Simulation summary

At the GGA-PBEsol level, monoclinic zinc cadmium tantalum nitride (ZnCdTaN3) (space group C2/m, monoclinic) shows an average distance d_avg from Cd to the 6 nearest atoms of 2.413 Å and an average distance d_avg from Zn to the 6 nearest atoms of 2.291 Å.

According to HSE, monoclinic CdHg2C3N6 (space group C2/m, monoclinic) has an average distance d_avg from Cd to the 6 nearest atoms of 2.380 Å and an average distance d_avg from Hg to the 6 nearest atoms of 2.442 Å.

According to GGA-PBEsol, monoclinic Ba2CaCdTi2Se8 (space group Pm, monoclinic) has an average distance d_avg from Cd to the 6 nearest atoms of 2.976 Å and an average distance d_avg from Ca to the 6 nearest atoms of 2.999 Å.

At the r2SCAN+rVV10 level, monoclinic ordered Zn0.5Cd0.5SnSCl2 (space group C2/m, monoclinic) shows an average distance d_avg from Cd to the 6 nearest atoms of 2.660 Å and an average distance d_avg from Zn to the 6 nearest atoms of 2.543 Å.

According to r²SCAN, monoclinic Cd2SiF8 (space group C2/m, monoclinic) has an average distance d_avg from Cd to the 6 nearest atoms of 2.274 Å.

According to GGA-PBEsol, ZnCdHgO3 (space group C2/m) has an average distance d_avg from Cd to the 6 nearest atoms of 2.291 Å and an average distance d_avg from Zn to the 6 nearest atoms of 2.183 Å.